{"compound": "CaNiSe2O6", "space_group": "P2_1/c, no. 14", "method": "r²SCAN+U", "volume [Å³/atom]": 13}
{"compound": "Sn2InSm", "space_group": "P4/mmm, no. 123", "method": "GGA-PBEsol", "f-electron excitation energy to the unoccupied bands in the Hubbard-I approximation [eV]": 5.8}
{"compound": "ZnMgSi2P4", "space_group": "C2, no. 5", "method": "r²SCAN", "net magnetic moment μ [μ_B/atom]": 0.0}
{"compound": "K4BeSb2", "space_group": "R-3m", "method": "r²SCAN+rVV10", "calculated bandgap [eV]": 1.5}